Within DFT (r2SCAN), zinc-blende InSb (F4̄3m) (-1% uniaxial strain parallel to [111]) is found to have a lowest optical-branch frequency at the BZ center (negative for an imaginary mode) of 174.5 1/cm.
Within DFT (PBEsol), TaVS₅ (Pm) (at p = 10 GPa) is found to have a ρ of 5.849 g/cm3, an average nearest-neighbour interatomic distance of 2.252 Å, a maximum first-shell S–neighbour separation r_max of 2.400 Å and a volumetric change of -20.44 %.
Within DFT (PBE), SrPbZr₂O₆ (Pmm2) (under biaxial strain of -1.6% in the (010) plane) (remark: doubtful) is found to have a hole eff. mass (directional harmonic avg.) of 1.823 m0.
Within DFT (LDA), BaSrTi2O6 (P4/mmm) (-1.5% biaxial strain in the (001) plane) is found to have a conduction-band effective mass of 0.53 m0.